Calculations on TaNiGe (P63mc) with r2SCAN+rVV10 yield a density of electronic states g(E) within roughly 0.2 eV on either side of the Fermi level of 0.435 states/eV per atom.
Calculations on VTaGe<sub>4</sub> (C2/m, No. 12) (external pressure of 20 GPa) with DFT (r2SCAN) yield a density of electronic states g(E) within roughly 0.2 eV on either side of the Fermi level of 0.292 states/eV per atom.
With rev-vdW-DF2, we obtain for NbRu3Si2 (P4/mmm) a density of electronic states g(E) within roughly 0.2 eV on either side of the Fermi level of 0.548 states/eV per atom.
Calculations on MgYIr<sub>2</sub>Ga<sub>2</sub> (P-3m1, No. 164) with hybrid DFT (HSE06) yield a density of electronic states g(E) within roughly 0.2 eV on either side of the Fermi level of 0.157 states/eV per atom, a G<sub>VRH</sub> of 65.81 GPa, a polycrystalline Young's modulus (Hill) of 167.0 GPa, an elastic constant C<sub>11</sub> of 260.7 GPa, an elastic constant C<sub>12</sub> of 112.3 GPa and an elastic constant C<sub>13</sub> of 60.17 GPa.